Calculated properties

## intermediate for Ga-O bond breaking in aqueous NH<sub>3</sub> etching of Ga<sub>2</sub>O<sub>3</sub> (cluster model Ga(OH)<sub>2</sub>(H<sub>2</sub>O)-OGa(OH)<sub>2</sub>(H<sub>2</sub>O)), 3 further explicit waters, etchant at 1 mol/L, a path on which the metal first binds the new group; at this point: with the bond whole and a new group other than water on the metal
ωB97M-V/SMD//B3LYP-D4 results
Wiberg bond index of the Ga–O bond to the leaving group: 0.47
WBI(Ga–N, new bond): 0.40

## second intermediate in the aqueous cleavage of the Ga-O bond of Ga(OH)2(H2O)-OSi(OH)3 (a cluster model of a silicate of Ga) by H2O2 (keeping its O-O bond), 3 further explicit waters, etchant at 1 mol/L, a path on which the metal first binds the new group; at this point: with the bond whole and a new group other than water on the metal
ωB97M-V/SMD//B3LYP-D4 results
Wiberg bond index of the Ga–O bond to the leaving group: 0.65
IAO charge on the central Ga atom: 1.38 e
leaving O atom charge (IAO): -1.01 e